HSE06 gives ZnPb₃Sn₂Te₆ (C2/m) (remark: doubtful) a m_h* (harmonic average over directions) of 0.113 mₑ.
TASK gives Ba₂SiS₄ (Ama2) a m_h* (harmonic average over directions) of 1.454 mₑ.
SCAN0 gives InGaAl₂Sb₄ (P4̄2m) a calculated smallest direct gap of 1.688 eV.
PET-OMat-S (machine-learned potential) gives NbP₂ (C2/m) ((001) biaxial strain, ε = +1%) (remark: without LO-TO splitting) a maximum zone-center phonon frequency (no LO-TO splitting) of 389 cm-1.
MACE-MPA-0 (machine-learned potential) predicts that Mn2Hg2SeTe3 (P3m1) (remark: not the ground state) has a ΔE_f of -0.17 eV atom⁻¹.
TASK gives Cs₂ThBr₂I₄ (C2/m) a calculated energy band gap of 4.10 eV.
HLE17 predicts that Al₄P₃As (P3m1) has a m_h* (harmonic average over directions) of 0.434 mₑ.
SCAN+rVV10 predicts that BiAsSeTe₂ (R3̄m) (remark: doubtful: the gap is so narrow that the bands may be inverted) has a m_h* (harmonic average over directions) of 0.162 mₑ.
r2SCAN gives V₃Mo (P4/mmm) an electronic DOS in a window of about ±0.2 eV centered on the Fermi energy of 1.423 states/eV per atom, a mean magnitude of the group velocity on the Fermi surface of 3.814 10⁵ m/s, a direction-averaged Drude plasma frequency of 7.278 eV, a Drude plasma frequency for light polarized in the basal plane of 7.124 eV, a c-axis unscreened plasma energy of 7.577 eV and a directionally averaged resistivity–mean free path product of 4.439 10⁻¹⁶ Ω m².
rVV10 predicts that BiAsS₃ (Pmn2₁) has an electron effective mass m* of 0.44 mₑ.
MACE-MPA-0 (machine-learned potential) predicts that K2NaBi (P63/mmc) (-2% biaxial strain in the (0001) plane) has an energy difference ΔE with respect to the unstrained lattice of 3.683 meV/atom and a half-trace of the in-plane stress tensor (compression negative) of -0.720 GPa.
MACE-MPA-0 (machine-learned potential) gives IrSb₂ (Fm3̄m) (remark: without LO-TO splitting) a maximum zone-center phonon frequency (no LO-TO splitting) of 138 cm-1.
GLLB-SC gives Mg₃CdAs₈ (C222) a m_h* (harmonic average over directions) of 0.315 mₑ.
OFR2 predicts that La₃RuZn₂ (P4/mmm) (under biaxial strain of -2.4% in the (001) plane, other dimensions fixed) has an electronic DOS in a window of about ±0.2 eV centered on the Fermi energy of 0.999 states/eV per atom, an energy difference ΔE with respect to the unstrained lattice of 14.22 meV/atom and a half-trace of the in-plane stress tensor (compression negative) of -3.554 GPa.
HSE06 predicts that ZnTlAlSeS₂Te (P1) has an atomic volume of 26.4 Å3/atom.
rVV10 predicts that Zr2Se3Te (P3m1) has a calculated energy band gap of 0.00 eV.